Computed values

compound	space group	functional	remark	highest optical phonon frequency at Γ [cm^-1]
Ga4P2AsSb	R3m, No. 160	GFN1-xTB (tight binding)	without LO-TO splitting	331
K2Be2AsP	P-6m2, No. 187	PET-OMAD-S (machine-learned potential)	without LO-TO splitting	578